DFT results

Formula  Symmetry  Case  Theory  Result
ordered Ta0.5Nb0.5RuCoAl  P-4m2, No. 115  2 + 2 superlattice  MACE-MPA-0 (machine-learned potential)  volume 14.0 Å³ per atom
TiRhNi4  F-43m, No. 216  -  r²SCAN  density 9.070 g/cm³; mean distance to the nearest neighbour 2.445 Å; lattice constant a 6.560 Å; mean distance from Ni to its 6 nearest neighbours 2.319 Å